Calculated properties

- pristine MgO (100) facet, O atom (bonded to C; O-C 1.14 Å; one of 2 alike) of intact adsorbed W(CO)6, 0.71 nm⁻² coverage: r2SCAN on r2SCAN+rVV10 geometries Bader charge of O (ground state) -1.14 e, Bader charge of O (with the core hole, counting its charge) -0.68 e, adsorbate's gain of Bader electrons with the core hole (which overstates the charge transfer) 0.15
- MoN (molybdenum mononitride) (space group No. 62), solute Ag atoms, chemical-potential range limited by precipitation of the pure elements or by vacancies forming spontaneously, without other compounds as competing phases: RPBE on r2SCAN geometries (remark: not checked against measurements; the perfect host can distort, which makes this less sure; this route is in doubt) equilibrium activation energy of diffusion as an interstitial, from its most stable site (Mo-rich) 8.29 eV, equilibrium activation energy of diffusion as an interstitial, from its most stable site (N-rich) 8.73 eV
- the gas-phase dissociative electron attachment e⁻ + ZnEt(NEtMe) → Zn(NEtMe) + C2H5⁻: B2GP-PLYP-D3(BJ)//ωB97X-D3(BJ) (remark: not checked against measurements) thermochemical threshold energy at 0 K 3.28 eV
- gas-phase dissociative ionization e⁻ + (SiMeCl2)2 → CH3SiCl2SiCl2CH2⁺ (rearranged) + H + 2 e⁻, parent molecule: 1,1,2,2-tetrachloro-1,2-dimethyldisilane: ωB97M-V//ωB97X-D3(BJ) (remark: not checked against measurements) thermochemical threshold energy at 0 K 9.99 eV
- O vacancy close to the Si(001)/Si4O5N2 interface, 4.7 Å into the amorphous Si4O5N2 from interface 1, total charge 0, reaction: among the atoms of Si-Si + a free H atom, a step that forms Si-H: DFT (r2SCAN) (remark: one path at one site in one model; a more direct path may be much lower; the start was held apart, and is no minimum; a doubtful saddle; no saddle lies above both ends; more than one step, with one saddle converged; only H's modes are counted; not checked against measurements) zero-point correction to the forward barrier (with hydrogen) 0.000 eV, zero-point correction to the forward barrier (with deuterium) 0.000 eV, zero-point correction to the reverse barrier (with hydrogen) -0.185 eV, zero-point correction to the reverse barrier (with deuterium) -0.131 eV, zero-point correction to the reaction energy (with hydrogen) 0.185 eV, zero-point correction to the reaction energy (with deuterium) 0.131 eV
- amorphous Si3N4 with 4.3 NH2 and 4.3 NH per nm², reaction benzaldehyde → C7H6O* (in which the surface's Si-N bond parts), 1.16 nm² cell: optB88-vdW//r2SCAN+rVV10 (remark: not checked against measurements; its edge-sharing tetrahedra may be unusually reactive; one patch of a glass that a learned potential made; the slab has a lower form) reaction energy (from the separated reactants to the adsorbed products, with the surface annealed) -1.35 eV
- beta-gallium oxide (space group No. 12), complex formed by Al substituting for Ga and a Ga interstitial (Al_Ga–Ga_i), charge +1, on the Ga site with 4 O at 1.84 to 1.87 Å, atom: Al with 4 O at 1.72 to 1.83 Å and 1 Ga at 2.60 Å, part of the defect: r2SCAN ΔSCF (remark: such values missed their lab check, which had only other elements) core-level Al 2p binding-energy shift (relative to Al on Ga's site at charge 0) 0.02 eV, initial-state part of the Al 2p shift (relative to Al on Ga's site at charge 0) -0.01 eV, final-state (screening) part of the Al 2p shift (relative to Al on Ga's site at charge 0) 0.03 eV
- underdense amorphous InGaZnO4 of density 5.53 g/cm³, In atom (bonded to 6 O; 3.59 Å from the defect) at interstitial H (charge -1; as H on metal; nearest metals Zn at 1.8 Å, In at 1.9 Å, Ga at 2.6 Å, Zn at 2.7 Å and Ga at 3.4 Å): HSE06 on r2SCAN geometries (remark: such values missed their lab check, which had only other elements; a learned potential made the glass; usually not the lowest form at this charge) quadrupole coupling C_Q of ¹¹⁵In -208 MHz
- α-quartz SiO2 (space group P3221), Ge on Si's site next to interstitial H, charge 0, spin 1/2, about C1 symmetry, nucleus: Ge with 3 O at 1.74 to 1.80 Å, part of the defect and with the most spin: hybrid DFT (HSE06) (remark: this charge is never the stable one) quadrupole coupling eQVzz/h of ⁷³Ge -15.8 MHz, field-gradient asymmetry η 0.62, net spin on the atom (in its Voronoi cell) 0.538 electrons, net s spin on the atom (in its PAW sphere) 0.204 electrons, net p spin on the atom (in its PAW sphere) 0.178 electrons, net d spin on the atom (in its PAW sphere) 0.009 electrons
- non-crystalline Ga-Zn oxide of metal composition Ga:Zn = 1:1, O atom (bonded to 1 Ga and 2 Zn; 3.54 Å from the defect) at an O vacancy (charge +2; the missing O was bonded to 1 Ga and 3 Zn; nearest metals Ga at 2.1 Å, Zn at 2.2 Å, Zn at 2.2 Å, Zn at 2.2 Å and Ga at 3.0 Å): LAK on r2SCAN geometries (remark: such values missed their lab check; a learned potential made the glass; includes a lasting rearrangement of the glass) quadrupole coupling C_Q of ¹⁷O 5.05 MHz
- V + Zn system (two neutral atoms in free space), state: lowest found, energy reference: free atoms: scalar-relativistic LDA (remark: not checked against measurements) interaction energy (0.6 Å apart) 610.2 eV, interaction energy (0.7 Å apart) 348.4 eV, interaction energy (0.8 Å apart) 212.0 eV, interaction energy (0.9 Å apart) 132.9 eV, interaction energy (1 Å apart) 84.09 eV, interaction energy (1.1 Å apart) 53.24 eV
- fluorosilicate glass (SiOF) with 7% F (modelled as Si36F8O68), reaction Si-F + H2O → Si-OH + HF of one molecule with one Si-F bond, at one 1.59 Å bond picked for a low transition state, with the attacked Si bonded to 1 F and 3 O, and the leaving F to 1 Si: transition-state theory on r2SCAN+rVV10 (remark: not checked against measurements; the glass is a bond-switching model; no tunnelling or back reaction) log10 of the prefactor in s⁻¹ (including the zero-point term, 900 °C) 11.5
- SiO2/Si(111) stack, O atom (bonded to 2 Si at 1.60 to 1.67 Å with an angle of 151°; 4.0 Å from the defect's centre; 0.9 Å into the amorphous SiO2 from the interface) at interstitial H (charge -1; 3.0 Å into the Si from the interface) in a stack: hybrid DFT (HSE06) (remark: one small model of the interface) intrinsic-atomic-orbital (IAO) charge of O (ground state) -0.92 e
- β polymorph of Ga2O3 (C2/m) with 9.5×10²⁰ niobium atoms per cm³ in place of 2.5% of its gallium atoms, neutral dopants periodically arranged on Cs sites with 6-fold oxygen coordination, undoped lattice constants from r2SCAN, SOC omitted: LAK on r2SCAN geometries (remark: not checked against measurements; dopant states pin the Fermi level, so the carrier count is an estimate) share of the conduction band edge on Nb 2.8 %, spin splitting of the conduction band edge (minority minus majority) -0.005 eV
- amorphous oxide with a metal composition of In:Ga:Zn = 1:3:2, O atom (bonded to 2 Ga and 2 Zn at 1.90 to 2.06 Å), defect-free, melt-quenched sample 1: DFT (r2SCAN) (remark: such values missed their lab check; a learned potential made the glass) quadrupole coupling C_Q of ¹⁷O 3.37 MHz, field-gradient asymmetry η 0.52
- 4H-SiC (space group P63mc), Re on Si's site, on the quasi-cubic site of Si, net spin 2 μB at charge +1 and 1 μB at charge 0: HSE06 + one-dimensional multiphonon theory (remark: other routes probably dominate; depends on where the coupling is taken; such values missed their lab check badly, and real capture can be far faster) direct multiphonon capture cross-section at 300 K (electron capture at charge +1) 7.4e-19 cm², direct multiphonon capture cross-section at 150 K (electron capture at charge +1) 7.8e-19 cm², direct multiphonon capture cross-section at 450 K (electron capture at charge +1) 1.1e-18 cm², direct multiphonon capture coefficient at 300 K (electron capture at charge +1) 1.5e-11 cm³/s, activation energy of the capture cross-section near 300 K (electron capture at charge +1) 0.01 eV